Within DFT-r2SCAN, Ba₃Pt₄As₄ [Immm, No. 71] is found to have a modulus of rigidity of 37 GPa and an elastic modulus of 96 GPa.

Mg8V5O16 [P1] was studied in DFT-r2SCAN, where its modulus of rigidity equals 90 GPa and its elastic modulus equals 228 GPa.

Dy₂PdGe [P2₁/m, No. 11] was studied in DFT-r2SCAN, where its modulus of rigidity equals 43 GPa and its elastic modulus equals 112 GPa.

Na₆GaAs₃ [P1̄, No. 2] was studied in r2SCAN+rVV10, where its modulus of rigidity equals 18 GPa and its elastic modulus equals 44 GPa.

La₃GaTe₂ [Fddd, No. 70] was studied in r2SCAN+rVV10, where its modulus of rigidity equals 28 GPa and its elastic modulus equals 72 GPa.

InSiSe₃ [P3̄1m, No. 162] was studied in r2SCAN+rVV10, where its modulus of rigidity equals 19 GPa and its elastic modulus equals 47 GPa.

NiIr₃O₆ [P2/m, No. 10] was studied in DFT-r2SCAN, where its modulus of rigidity equals 88 GPa and its elastic modulus equals 236 GPa.

Within DFT-r2SCAN, hexagonal La2O2S [P-3m1] is found to have a modulus of rigidity of 53 GPa and an elastic modulus of 135 GPa.

Ge₂OsSi₂₁O₄₈ [P1, No. 1] was studied in DFT-r2SCAN, where its modulus of rigidity equals 40 GPa and its elastic modulus equals 90 GPa.

Within r2SCAN+rVV10, Li₂TiSiO₅ [P4/nmm, No. 129] is found to have a modulus of rigidity of 70 GPa and an elastic modulus of 176 GPa.

Within DFT-r2SCAN, Hf₃Al₃C₅ [P6₃/mmc, No. 194] is found to have a modulus of rigidity of 174 GPa and an elastic modulus of 411 GPa.

Ba2Nb5O9 [P4/mmm] was studied in r2SCAN+rVV10, where its modulus of rigidity equals 119 GPa and its elastic modulus equals 298 GPa.

Within r2SCAN+U, Mg₃FeO₄ [C2/m, No. 12] is found to have a modulus of rigidity of 96 GPa and an elastic modulus of 241 GPa.

Within DFT-PBEsol, NbCrSi [P6̄2m, No. 189] is found to have a modulus of rigidity of 127 GPa and an elastic modulus of 320 GPa.

Within DFT-r2SCAN, Cu3Te2 [P21/m] is found to have a modulus of rigidity of 15 GPa and an elastic modulus of 41 GPa.

Zr₅NiSb₃ [P6₃/mcm, No. 193] was studied in DFT-r2SCAN, where its modulus of rigidity equals 69 GPa and its elastic modulus equals 174 GPa.